Calculations on hexagonal trilithium phosphide in P63/mmc with r²SCAN yield a magnetic moment of 0.00 μ_B/atom.